Simulation summary

Compound & System & Theory & Remark & Result \\
\hline
bare Al(111) slab & surface Al atom (bonded to 6 Al, and to N of the adsorbate; 0.6 Å above the adsorbate-free surface's top heavy atom; one of 2 alike) beside intact adsorbed Ti(NMe2)4, areal coverage of 0.91 per square nanometer & r²SCAN ΔSCF on r²SCAN+rVV10 geometries & its lab check passed, but had no case like this; partly dissociated, with a bond stretched by over 18% & core-level Al 2p3/2 binding energy (from the Fermi level, calibrated to one measured line) 72.92 eV; core-level Al 2p3/2 binding-energy shift (relative to the substrate's own line) 0.27 eV; initial-state part of the Al 2p3/2 shift (relative to the substrate's own line) 0.21 eV; final-state (screening) part of the Al 2p3/2 shift (relative to the substrate's own line) 0.06 eV \\
AlN(0001), with three F for every four top Al atoms & surface Al atom (bonded to 3 N and F; 1.8 Å below the adsorbate-free surface's top heavy atom) beside intact adsorbed ZrCl4, coverage 1.00 per nm² & r²SCAN ΔSCF on r²SCAN+rVV10 geometries & its lab check passed, but had no case like this; the slab has an unscreened polarization field; the slab's own field lowers the top's lines by roughly 0.55 eV against the substrate's; its calibration, in a metal, may not carry over; a bond of the surface opens & core-level Al 2p3/2 binding energy (from the vacuum level of the adsorbate-free surface, calibrated to one measured line) 80.87 eV \\
bare α-Al2O3(0001) & surface Al atom (bonded to 3 O, and to Cl of the adsorbate; 0.4 Å above the adsorbate-free surface's top heavy atom; one of 2 alike) beside intact adsorbed AlMeCl2, coverage 0.73 per nm² & HSE06 ΔSCF on r²SCAN+rVV10 geometries & its lab check passed, but had no case like this; its calibration, in a metal, may not carry over & core-level Al 2p3/2 binding energy (from the vacuum level of the adsorbate-free surface, calibrated to one measured line) 79.02 eV \\